Computed values

- Sc2PdSi (space group Amm2): r2SCAN L* 77, a* value -2, CIELAB b* 5, C*_ab 6
- MgNiP (space group P-62m): r2SCAN L* 68, a* value -8, CIELAB b* -4, C*_ab 9
- Ca2IrGa2 (space group C2/m): r2SCAN L* 77, a* value -1, CIELAB b* 3, C*_ab 3
- ScPdAgAu (space group I-4m2): r2SCAN L* 75, a* value 1, CIELAB b* -3, C*_ab 3
- In2BiTe (space group R-3m): r²SCAN+rVV10 L* 86, a* value -6, CIELAB b* 7, C*_ab 9
- SrZr3N4 (space group R-3m): r2SCAN L* 66, a* value 32, CIELAB b* 39, C*_ab 51
- Ca4IrO6 (space group R-3c): r2SCAN L* 48, a* value -4, CIELAB b* 4, C*_ab 6
- La3Ag2Ga4 (space group C2/m): r2SCAN L* 79, a* value 2, CIELAB b* 3, C*_ab 4
- NiAl5 (space group I4/mcm): r2SCAN L* 86, a* value 0.00, CIELAB b* -2, C*_ab 2
- LaRu2PdGa4 (space group R-3m): r2SCAN L* 75, a* value 2, CIELAB b* 1, C*_ab 3
- Sc5MgP6 (space group C2/m): r2SCAN L* 66, a* value 3, CIELAB b* 0.00, C*_ab 4
- SmAuAs2 (space group Cmce): r2SCAN L* 77, a* value -3, CIELAB b* 4, C*_ab 4